{"compound": "reaction Ti(CH3)2Cp2* → Ti(CH3)Cp2* + CH3* on Si-terminated C54-TiSi2(111) precovered with 2.8 (Cp) per nm²", "system": "1.82 nm² surface supercell", "method": "harmonic transition-state theory on RPBE//rev-vdW-DF2", "remark": "no saddle, and the path may rise further; may be too fast, as any rise to the separated fragments isn't counted; the reactant is unbound in this method, so this means little", "log10(kf/s⁻¹) at 200 °C": 10.1, "log10(kf/s⁻¹) at 300 °C": 10.4, "log10(kf/s⁻¹) at 400 °C": 10.7}
{"compound": "hydroxylated α-Al₂O₃(0001) (15.3 bridging OH/nm²)", "system": "O atom (in a molecule with no bond to the surface; bonded to C and Si; accepting 2 H bonds from O) of intact adsorbed SiMe3(OEt), surface concentration Γ = 0.73 nm⁻²", "method": "r²SCAN on r²SCAN+rVV10 geometries", "Bader charge on O in the ground state [e]": -1.40, "Q_Bader of O (final state, incl. core-hole charge) [e]": -0.80, "extra electrons in the adsorbate's Bader volumes with the core hole relative to the ground state (overestimate of charge transfer)": 0.08}
{"compound": "the reaction MoCp2Cl2(g) + 2 CH3CH2OH(g) → Mo(s) + 2 CpH(g) + 2 CH3CHO(g) + 2 HCl(g)", "method": "RPBE//rev-vdW-DF2", "remark": "this method missed its lab check, putting depositions too far uphill", "electronic energy of reaction [eV]": 1.99, "reaction free energy at 200 °C with each gas at 1 bar [eV]": -0.81, "reaction free energy at 300 °C with each gas at 1 bar [eV]": -1.29, "reaction free energy at 400 °C with each gas at 1 bar [eV]": -1.77}
{"compound": "a-In–Ga–Zn–O with cation ratio In:Ga:Zn = 2:1:1", "system": "Ga atom (with a share of the trapped electrons; neighbours O at 1.94, 2.04 and 2.04 Å; H at 1.73 Å; nearest metal In at 2.66 Å; 1.53 Å from the defect) at an O vacancy holding one H (charge -1; as H on metal; the missing O was bonded to 1 In, 1 Ga and 1 Zn; nearest metals Ga at 1.5 Å, In at 1.9 Å, Zn at 2.4 Å, Ga at 3.4 Å and Ga at 3.6 Å)", "method": "r2SCAN", "remark": "a learned potential made the glass; it may ionize in a larger cell; metals trap two of the electrons, and in HSE06 such forms are almost never as stable as charge +1", "number of s electrons gained within the atom's sphere on introducing the defect": 0.06}
{"compound": "V_OH defect (one H inside an O vacancy) in a-Al-Sn-Zn-O with Al:Sn:Zn = 1:2:4", "system": "charge state 0, H bonded to Sn (1.74 Å), closest O 2.63 Å away from H", "method": "r2SCAN", "remark": "a learned potential made the glass", "net atomic charge of H from Bader analysis [e]": -0.41}
{"compound": "amorphous indium gallium oxide with an atomic In:Ga ratio of 1:2", "system": "O atom (bonded to 2 In and 2 Ga; 3.02 Å from the defect) at interstitial H (charge -1; as H on metal; nearest metals In at 1.9 Å, In at 2.0 Å, Ga at 3.2 Å, Ga at 3.2 Å and In at 3.5 Å)", "method": "r2SCAN", "remark": "such values missed their lab check; a learned potential made the glass; usually not the lowest form at this charge; includes a lasting rearrangement of the glass", "¹⁷O quadrupolar coupling constant C_Q [MHz]": 2.36, "quadrupolar asymmetry parameter ηQ": 0.28}
{"compound": "slab model of the monoclinic HfO₂ (1̄11) surface (P21/c, free-standing, 6 cation layers)", "system": "2 H₂O per side, doping 2 La_Hf and 1 V_O per 44 Å² cell, dopants in the cation layer under the surface one", "method": "r²SCAN+rVV10", "remark": "not checked against measurements", "avg. effective CN of La": 6.95, "average length of the bonds formed by lanthanum [Å]": 2.394, "average net Bader charge per La atom [e]": 2.12, "smallest lanthanum–lanthanum spacing [Å]": 3.65, "shortest La–vacancy distance d(La–V_O) [Å]": 3.45, "average bond vector change in regions remote from the dopants [Å]": 0.04}
{"compound": "WF₆ on the As-dimer-terminated GaAs(100)-(2×2) surface with one H on each dimer", "system": "undissociated, 0.78 molecules/nm²", "method": "rev-vdW-DF2//r²SCAN+rVV10", "remark": "not checked against measurements", "E_ads (negative for stable adsorption) [eV]": -0.19}
{"compound": "bare Cu(111) surface", "system": "Si atom (bonded to 3 O and C) of intact adsorbed SiMe(OMe)3, surface concentration Γ = 1.14 nm⁻²", "method": "RPBE ΔSCF on r²SCAN+rVV10 geometries", "remark": "not checked against measurements; the hole is probably overscreened in this small cell", "core-level Si 2p3/2 binding-energy shift (relative to Si bonded to 3 O and C in gaseous SiMe(OMe)3, after adding the adsorbate-free surface's work function) [eV]": 0.09}
{"compound": "Cl-passivated 2×1 Si(100) surface with each dimer atom capped by a single Cl", "system": "one impact of a neutral 50 eV Ar atom, incident at 55° from the normal, on a line that passes 0.91 Å from Cl 1.9 Å above the top and 1.65 Å from Si 1.2 Å below the top, slab at 0 K, depths below the host's highest atom, negative above it", "method": "r²SCAN molecular dynamics", "remark": "one trajectory, not a mean", "instantaneous projectile kinetic energy (t = 0.8 fs) [eV]": 50.02, "instantaneous projectile kinetic energy (t = 5 fs) [eV]": 50.03, "instantaneous projectile kinetic energy (t = 9.2 fs) [eV]": 50.04, "instantaneous projectile kinetic energy (t = 13.4 fs) [eV]": 50.04, "instantaneous projectile kinetic energy (t = 17.6 fs) [eV]": 50.07, "instantaneous projectile kinetic energy (t = 21.7 fs) [eV]": 50.01}
{"compound": "α-cristobalite SiO₂ (101) with a trimethylsiloxy grafting density of 2.4 nm⁻² and a surface OH density of 2.4 nm⁻²", "system": "N atom (in a molecule with no bond to the surface; bonded to 2 H and N; accepting an H bond from O) of intact adsorbed N2H4, surface concentration Γ = 0.61 nm⁻²", "method": "PBEsol ΔSCF on r²SCAN+rVV10 geometries", "remark": "not checked against measurements; one of several forms of this termination", "N 1s core-electron binding energy shift (ΔCEBE) relative to N bound to 2 H and N in an isolated N₂H₄ molecule [eV]": -1.03}
{"compound": "bare monoclinic HfO2(001)", "system": "C atom (bonded to 2 H and 2 C; one of 2 alike) of intact adsorbed Ru(EtCp)2, coverage 0.95 per nm²", "method": "PBEsol ΔSCF on r²SCAN+rVV10 geometries", "remark": "its lab check passed, but had no case like this; the surface is metastable, as it has a lower form; partly dissociated, with a bond stretched by over 18%; a bond of the surface opens", "C 1s BE (vs. E_vac of the adsorbate-free surface, one-point calibration to experiment) [eV]": 290.38}
{"compound": "Ti-doped 4H-SiC (P6₃mc, 1.3×10²¹ cm⁻³, 2.78% of C sites substituted)", "system": "neutral dopants periodically arranged on quasi-cubic sites (4 Si neighbors, Cs symmetry), undoped lattice constants from r2SCAN, SOC omitted", "method": "r2SCAN", "remark": "not checked against measurements", "number of free carriers per dopant atom in the host bands": 0.00}
{"compound": "bixbyite In₂O₃(111) ALD starting surface with 3.4 bridging hydroxyls (OH) per nm²", "system": "reaction OH* + H2O2 → OOH* + H2O (surface group's replacement), surface cell area 1.78 nm²", "method": "RPBE//r²SCAN+rVV10", "remark": "not checked against measurements; a higher saddle may lie on the way; the barrier may be largely the molecule's release from another site; the saddle may be that of another motion", "activation barrier, largest rise from a minimum to a saddle [eV]": 0.46, "transition-state energy relative to the separated reactants [eV]": -0.22, "reverse activation barrier, largest minimum-to-saddle rise [eV]": 0.13, "ΔE‡_overall, largest rise from any state to a subsequent one, desorption step included [eV]": 0.58}
{"compound": "diffusion of the pair of substitutional Zn and a vacancy on Ni sites along the Σ5 (310)[001] symmetric tilt grain boundary in CsCl-type NiAl", "method": "PBEsol", "remark": "not checked against measurements", "segregation energy referenced to the identical defect in bulk NiAl (negative values favor segregation) [eV]": -1.17}
{"compound": "amorphous In-Ga-Zn oxide (In:Ga:Zn = 1:4:1)", "system": "O atom (bonded to 3 Ga; 3.69 Å from the defect) at an O vacancy (charge 0; the missing O was bonded to 2 Ga and 1 Zn; nearest metals Ga at 1.5 Å, Ga at 1.6 Å, Zn at 2.7 Å, Ga at 3.0 Å and Ga at 3.5 Å)", "method": "HSE06 on r²SCAN geometries", "remark": "such values missed their lab check; a learned potential made the glass", "¹⁷O quadrupolar coupling constant C_Q [MHz]": 5.64}